Simulation summary

## monoclinic HfO2 in P21/c, no. 14, H in an interstitial position next to a substitutional S impurity at the O site, charge state -1, at the O site coordinated by 3 Hf at 2.04–2.14 Å
r2SCAN results
average Bader charge of 2 O atoms 3.1 Å from the defect center (lower-valued of 2 types at that distance): -1.35 e
O QTAIM charge (single atom, 3.1 Å from the defect centre, higher-valued of 2 site types there): -1.29 e
Bader partial charge q on one oxygen atom lying 3.2 Å from the defect center: -1.34 e
Bader partial charge q on one oxygen atom lying 3.6 Å from the defect center: -1.29 e
Bader partial charge q on one oxygen atom lying 3.7 Å from the defect center: -1.30 e
Bader partial charge q on one hafnium atom lying 3.7 Å from the defect center: 2.63 e

## α-quartz SiO2 in P3221, no. 154, substitutional S impurity at the O site next to a substitutional Al impurity at the Si site, q = +1
r2SCAN results
Bader partial charge q on one oxygen atom lying 4.4 Å from the defect center: -1.62 e
Bader partial charge q on one silicon atom lying 4.4 Å from the defect center: 3.22 e
Bader partial charge q on one oxygen atom lying 5.8 Å from the defect center: -1.61 e

## F-terminated amorphous Al2O3 (7.2 F nm⁻²), surface O atom (bonded to 2 Al, and to B of the adsorbate; 0.3 Å below the adsorbate-free surface's top heavy atom) beside intact adsorbed BCl3, adsorbate coverage of 0.90 per nm²
r²SCAN on r²SCAN+rVV10 geometries results
remark: one small patch, and a learned potential made the glass; the surface is metastable, as it has a lower form; partly dissociated, with a bond stretched by over 18%; at best metastable, as a reacted form is lower; a bond of the surface opens
Bader charge on O in the ground state: -1.65 e
Bader charge on O in the core-hole state, including the charge of the hole: -0.95 e